[r2SCAN] orthorhombic RhSi (rhodium silicide) [Pnma], freestanding [010]-oriented nanowire, 1.06 nm in diameter,, 20 atoms per repeat, as Rh10Si10, in a competing spin state with moments of up to 0.13 μB that sum to 0.43 μB (remark: partly reconstructed from the ideal cut): energy difference E − E_NM per 20-atom cell = -0.002 eV